Computed values

NaCaIrH6 (P4/nmm, No. 129), +1.6% (001) biaxial strain | r2SCAN | computed band gap: 3.7 eV
MoPd7 (P-6m2, No. 187) | MS-B86bl | computed band gap: 0.0 eV